YZnPS, Br substituting for S in a sheet, 1 in 8 by r2SCAN (remark: doubtful) => electron work function 4.58 eV